Calculations on Ba2ScGaSe5 (space group Cmc21) with DFT-r2SCAN yield a density of 5.07 g/cm³, an energy above competing phases of 4 meV/atom and a cohesive energy of 4.47 eV/atom.
Calculations on TiCl2F2 (space group I4_1/a) with DFT-r2SCAN yield a density of 2.32 g/cm³, an energy above competing phases of 11 meV/atom and a cohesive energy of 4.54 eV/atom.
With DFT-r2SCAN, we obtain for BaSr3Ti2Ge2O12 (space group P4/mmm) a density of 5.92 g/cm³, an energy above competing phases of 57 meV/atom and a cohesive energy of 5.86 eV/atom.
With DFT-r2SCAN, we obtain for Y2Ni17 (space group P63/mmc) a density of 8.39 g/cm³, an energy above competing phases of 12 meV/atom, a cohesive energy of 4.77 eV/atom and a states at Fermi level of 0.98 per eV per atom. In the lab, Y2Ni17 (P63/mmc) shows a density of 8.126 g/cm³ (from lattice constants).